Simulation summary

| Compound | Space group | Method | Result |
|---|---|---|---|
| Fe4V3YO12 | C2/m | r2SCAN meta-GGA | largest spin moment on one atom 4.040 μB |
| Cd2Tl2Cl3I3 | P-4m2 | HSE06 hybrid DFT | computed smallest direct gap 2.376 eV |